Calculated properties

amorphous HfO2 with 6.7 OH/nm², reaction [C6H6N]* + HfCp(OMe)3 → OMe* + [C6H6N]Hf(C5H5)(OMe)2 (HfCp(OMe)3 = (cyclopentadienyl)trimethoxohafnium) at a full inhibitor layer of aniline (bound by aniline + OH* → C6H6N* + H2O; 4.2 per nm²), less one molecule per cell,, 1.19 nm² surface unit cell by optB88-vdW//r²SCAN+rVV10 (remark: not checked against measurements; from a constrained structure, not a true saddle; one patch of a glass that a learned potential made; the products lie above the transition state) → transition-state level, with the zero of energy at the separated reactants -0.34 eV
amorphous SiO2 with 4.1 OH/nm², reaction O-H* + HfCl4 → O-HfCl3* + HCl at a full inhibitor layer of (dimethylamino)dimethyl(octyl)silane (bound by SiMe2(nOct)(NMe2) + H* → SiC10H23* + C2H7N; 2.8 per nm²), less one molecule per cell,, 1.45 nm² surface unit cell by optB88-vdW//r²SCAN+rVV10 (remark: not checked against measurements; an unconfirmed saddle; one patch of a glass that a learned potential made; the reference layer relaxed to a lower form; the slab has a lower form) → transition-state level, with the zero of energy at the separated reactants -0.16 eV, reaction barrier from the adsorbed state 0.79 eV, change in transition-state energy due to the inhibitor (inhibited − uninhibited, most favorable site on each) 0.53 eV
bare Mo(110), reaction MoO2Br2 → MoO2Br* + Br* at a full inhibitor layer of butanethiol (bound by BuSH → C4H9S* + ½ H2; 5.9 per nm²), 1.54 nm² cell by rev-vdW-DF2//r²SCAN+rVV10 (remark: not checked against measurements; other bonds change too; the inhibitors move aside, over an unknown barrier) → ΔE, separated reactants → adsorbed products -2.04 eV
Si0.5Ge0.5(100)-(2×1) slab with one H adsorbed on each atom of the surface dimers, bis(ethylcyclopentadienyl)ruthenium adsorbed, 1.22 nm² surface unit cell by r²SCAN+rVV10 (remark: not checked against measurements; one random arrangement of the alloy) → molecular adsorption energy (negative if bound) -0.65 eV
clean (110) facet of W, trichloro(cyclopentadienyl)hafnium adsorbed on a full inhibitor layer of butanethiol (bound by BuSH → C4H9S* + ½ H2; 6.1 per nm²), less one molecule per cell,, 1.48 nm² surface unit cell by r²SCAN+rVV10 (remark: not checked against measurements; the reference layer relaxed to a lower form) → molecular adsorption energy (negative if bound) -0.55 eV
bare Cu(111), tricarbonyl(trimethylenemethane)ruthenium adsorbed on a full inhibitor layer of thiophene (bound by thiophene → C4H3S* + ½ H2; 4.7 per nm²), 1.48 nm² cell by r²SCAN+rVV10 → d_min(C_molecule–H_inhibitor) 2.61 Å, height of the precursor Ru atom above the topmost heavy atom of the undisturbed layer 3.1 Å, adsorbate net charge from Bader analysis -0.02 e
TiN(111), with a full layer of O in the places of the next N, and H on one O in three, reaction C5H13O3Si* + H2O → C5H14O3Si + OH* at a full inhibitor layer of trimethoxy(propyl)silane (bound by Si(nPr)(OMe)3 + H* → SiC5H13O2* + CH4O; 1.8 per nm²), 1.62 nm² cell, gas at 10 Pa by transition-state theory on r²SCAN+rVV10 (remark: this method missed its lab check on layers' densities and losses; a higher saddle may lie on the way) → lg(r_net / s⁻¹) per site, competing pathways excluded, T = 150 °C -20.0, lg(r_net / s⁻¹) per site, competing pathways excluded, T = 250 °C -15.9, lg(r_net / s⁻¹) per site, competing pathways excluded, T = 350 °C -13.2, lg(r_net / s⁻¹) per site, competing pathways excluded, T = 450 °C -11.1
dimerized Si(100)-(2×1) slab bearing one NH2 per dimer along one side of the row and one H per dimer along the other, reaction Si-H* + Ru(EtCp)2 → Si-Ru(EtCp)* + EtCpH (Ru(EtCp)2 = bis(ethylcyclopentadienyl)ruthenium) at a full inhibitor layer of butanethiol (bound by BuSH + NH2* → C4H9S* + NH3; 3.4 per nm²), less one molecule per cell,, 1.18 nm² surface unit cell by r²SCAN+rVV10 (remark: not checked against measurements; a spectator ligand has slipped on or left its metal; an unconfirmed saddle; crowded by its periodic images) → reaction barrier from the adsorbed state 2.38 eV
amorphous MoO3, OH coverage 4.1 nm⁻² (native MoOx model), reaction O-[C4H12NSi]* + Ru(EtCp)2 → O-Ru(EtCp)* + [C4H12NSi]EtCp (Ru(EtCp)2 = bis(ethylcyclopentadienyl)ruthenium) at a full inhibitor layer of bis(dimethylamino)dimethylsilane (bound by SiMe2(NMe2)2 + H* → SiC4H12N* + C2H7N; 2.0 per nm²), 1.46 nm² surface unit cell by optB88-vdW//r²SCAN+rVV10 (remark: not checked against measurements; one patch of a glass that a learned potential made) → reaction energy from the separated reactants to the separated products 2.35 eV
clean (0001) facet of Ru, reaction CH3S* + H2O → MeSH + OH* at a full inhibitor layer of methanethiol (bound by MeSH → CH3S* + ½ H2; 6.3 per nm²), 1.57 nm² surface unit cell by RPBE//r²SCAN+rVV10 (remark: r2SCAN+rVV10 missed its lab check on layers' densities and losses) → ΔE, separated reactants → adsorbed products 1.24 eV, reaction energy from the separated reactants to the separated products 1.00 eV, net reaction energy with reactants and products at infinite separation and the surface annealed 0.70 eV, product desorption energy -0.23 eV
hydroxylated monoclinic ZrO2(-111), with 4.5 bridging OH per nm², carrying the product of O-H* + Mo(NtBu)2(NMe2)2 → O-Mo(NtBu)2(NMe2)* + HNMe2, reaction Mo(NtBu)2(NMe2)* + H2 → MoH(NtBu)(NHtBu)(NMe2)*, lateral cell area 1.33 nm², under 10 Pa of gas by transition-state theory on ωB97M-V//r²SCAN+rVV10 (remark: not checked against measurements; with estimated vibrations) → log10 of the surface reaction rate constant relative to the adsorbed state, k in s⁻¹, T = 250 °C -7.7
clean C54-TiSi2(001), reaction Hf(NMe2)4 → C8H23HfN4* + H* (by C-H scission; Hf(NMe2)4 = tetrakis(dimethylamido)hafnium) at a full inhibitor layer of butanal (bound by butanal → C4H7O* + H*; 3.8 per nm²), less one molecule per cell,, lateral cell area 1.57 nm², under 10 Pa of gas by transition-state theory on rev-vdW-DF2//r²SCAN+rVV10 (remark: not checked against measurements; a product has no bond to the surface, and might desorb; assumes that the H is carried off; the inhibitors move aside, over an unknown barrier; the slab has a lower form; with estimated vibrations) → lg(r_net / s⁻¹) per site, competing pathways excluded, T = 150 °C -10.2, lg(r_net / s⁻¹) per site, competing pathways excluded, T = 250 °C -9.7, lg(r_net / s⁻¹) per site, competing pathways excluded, T = 350 °C -9.3
bare Ir(111), reaction MoCl5 → MoCl4* + Cl* at a full inhibitor layer of (dimethylamino)trimethylsilane (bound by SiMe3(NMe2) → SiC5H14N* + ½ H2; 1.9 per nm²), less one molecule per cell,, 1.59 nm² cell, gas at 10 Pa by transition-state theory on r²SCAN+rVV10 (remark: not checked against measurements; with estimated vibrations) → Arrhenius activation energy at 400 °C, relative to the adsorbed state 0.28 eV, log10 of the pre-exponential factor for the reaction from the adsorbed state in s⁻¹ at 400 °C 13.2, log10 of the surface reaction rate constant relative to the adsorbed state, k in s⁻¹, T = 400 °C 11.1, log10 of the reverse rate constant in s⁻¹ at 400 °C 9.5, log10 of the site-normalised forward rate (s⁻¹) at 400 °C, reverse step neglected 4.1
Cu2O(100) model of the Cu native oxide, with 5.6 bridging OH sites per nm², MoCl5 adsorbed on a full inhibitor layer of acetylacetone (enol) (bound by Hacac + OH* → C5H7O2* + H2O; 2.8 per nm²), 1.43 nm² surface unit cell by rev-vdW-DF2//r²SCAN+rVV10 (remark: not checked against measurements; the adsorbed precursor is ionized, so this holds only at about one per cell) → molecular adsorption energy (negative if bound) -1.38 eV
Co native oxide surface model: wurtzite CoO(0001), 5.7 OH/nm², all bridging, H2O adsorbed on a full inhibitor layer of ethanol (bound by EtOH + OH* → C2H5O* + H2O; 5.7 per nm²), 1.40 nm² surface unit cell by transition-state theory on optB88-vdW//r²SCAN+rVV10 (remark: r2SCAN+rVV10 missed its lab check on layers' densities and losses; includes a rearrangement of the surface; the reference surface relaxed to a lower form; this method nearly closes the oxide's gap) → Arrhenius parameter Ea of molecular desorption at 250 °C 0.72 eV, common logarithm of k_des in s⁻¹ for the molecularly adsorbed species leaving intact at 150 °C 8.9, common logarithm of k_des in s⁻¹ for the molecularly adsorbed species leaving intact at 250 °C 10.6, common logarithm of k_des in s⁻¹ for the molecularly adsorbed species leaving intact at 350 °C 11.7, common logarithm of k_des in s⁻¹ for the molecularly adsorbed species leaving intact at 450 °C 12.4
OH-terminated wurtzite ZnO(0001) with a bridging hydroxyl density of 5.6 nm⁻², reaction C4H9S* → C4H8 + SH* at a full inhibitor layer of butanethiol (bound by BuSH + OH* → C4H9S* + H2O; 5.5 per nm²), 1.44 nm² surface unit cell by transition-state theory on ωB97M-V//r²SCAN+rVV10 (remark: r2SCAN+rVV10 missed its lab check on layers' densities and losses; the polar slab has an unscreened field) → Arrhenius activation energy of the forward reaction at 250 °C 2.89 eV, log10 of the first-order rate constant of the forward reaction in s⁻¹ at 250 °C -13.7, log10 of the reverse rate constant in s⁻¹ at 250 °C -7.8, Ea,des of the gaseous product at 250 °C (Arrhenius) 0.40 eV, log10 k_des (k_des in s⁻¹) for the gaseous product at 250 °C 12.1